First-principles data

wurtzite aluminum nitride, Fe substituting for Al, charge -1, spin 2, about Cs symmetry, nucleus: Al with 4 N at 1.84 to 1.91 Å, 3.09 Å from the atom with the most spin
functional: DD-PBE0 on HSE06 geometries
²⁷Al CQ: -4.44 MHz
net unpaired spin inside the atomic Voronoi polyhedron: 0.005 electrons

corundum (alumina), La–C complex (La_Al–C_O), charge +1, spin 1/2, about C1 symmetry, nucleus: Al with 6 O at 1.83 to 2.03 Å, 2.53 Å from the atom with the most spin
functional: r²SCAN on HSE06 geometries
remark: this charge is never the stable one; the sign means little, as η is near 1
²⁷Al CQ: 2.04 MHz